Calculations on WZr3Si3Ge (Pm) with HSE06 yield a density of states within about 0.2 eV of the Fermi level of 0.392 states/eV per atom.